DFT results

| crystal | space group | system | theory | remark | result |
|---|---|---|---|---|---|
| alpha-ZrSi | Pnma | +1.5% biaxial strain in the (010) plane | AM05 | - | density of states N(E) averaged over approximately EF ± 0.2 eV 0.289 states/eV per atom |
| W4CoAg | R-3m | on the lattice of W4CoCu | GGA-PBEsol | - | density of states N(E) averaged over approximately EF ± 0.2 eV 1.210 states/eV per atom; spin polarization ratio near the Fermi energy -1.53 %; highest spin moment of any atom 0.316 Bohr magnetons |
| trigonal MoZrCN | P3m1 | - | LDA | - | density of states N(E) averaged over approximately EF ± 0.2 eV 0.733 states/eV per atom; mean Fermi velocity ⟨vF⟩ 3.076 10⁵ m/s |
| rhombohedral SnSi₄C₃Ge₂ | R3m | at 4.5 GPa | r²SCAN+rVV10 | - | density of states N(E) averaged over approximately EF ± 0.2 eV 0.146 states/eV per atom |
| tetragonal NiCoTiSi₆ | I4mm | +1.5% uniaxial strain along [100] | GGA-PBE | doubtful: the k-mesh, or the interpolation on it, may be too coarse | density of states N(E) averaged over approximately EF ± 0.2 eV 0.358 states/eV per atom |
| tetragonal MgRu | P4/mmm | - | GGA-PBE | - | density of states N(E) averaged over approximately EF ± 0.2 eV 1.487 states/eV per atom; mean Fermi velocity ⟨vF⟩ 3.493 10⁵ m/s |
| Pd2NiSi6 | I4/mmm | - | r²SCAN | - | density of states N(E) averaged over approximately EF ± 0.2 eV 0.298 states/eV per atom |
| rhombohedral CdGePAs | R3m | -2% uniaxial strain along [0001] | GGA-PBEsol | - | density of states N(E) averaged over approximately EF ± 0.2 eV 0.337 states/eV per atom; strain energy per atom 2.653 meV atom⁻¹; stress along the uniaxial loading direction (positive for tension) -1.746 GPa |
| rhombohedral Sb | R3̄m | +1% biaxial strain in the (0001) plane | GGA-PBEsol | doubtful | density of states N(E) averaged over approximately EF ± 0.2 eV 0.087 states/eV per atom |
| trigonal Ge₂TaSbTe₅ | P3m1 | - | rev-vdW-DF2 | - | density of states N(E) averaged over approximately EF ± 0.2 eV 0.605 states/eV per atom |
| monoclinic In₄N₂PSb | Cm | +1% biaxial strain in the (001) plane | r²SCAN+SOC | - | density of states N(E) averaged over approximately EF ± 0.2 eV 0.175 states/eV per atom |
| orthorhombic HfW₂ZrSi₄ | Pmm2 | at 4 GPa | rev-vdW-DF2 | - | density of states N(E) averaged over approximately EF ± 0.2 eV 0.383 states/eV per atom |
| hexagonal PbBaP | P6̄m2 | on the lattice of SrPbP | AM05 | - | density of states N(E) averaged over approximately EF ± 0.2 eV 0.402 states/eV per atom; mean Fermi velocity ⟨vF⟩ 5.969 10⁵ m/s |
| monoclinic TiZrHf₂N₄ | P2/m | -2% biaxial strain in the (100) plane | SCAN | - | density of states N(E) averaged over approximately EF ± 0.2 eV 0.331 states/eV per atom |
| rhombohedral Nb₂Ti₃N₅ | R3̄m | +1.6% biaxial strain in the (10-10) plane | GGA-PBEsol | - | density of states N(E) averaged over approximately EF ± 0.2 eV 0.420 states/eV per atom; strain energy per atom 8.824 meV atom⁻¹; mean in-plane stress (negative in compression) 8.802 GPa |
| monoclinic PtCoSi₂ | P2₁ | - | WC | - | density of states N(E) averaged over approximately EF ± 0.2 eV 0.403 states/eV per atom |